Simulation summary

* Ti2CoPd (P4/mmm): r²SCAN ρλ product along the least favorable axis 24.1 ×10⁻¹⁶ Ω m²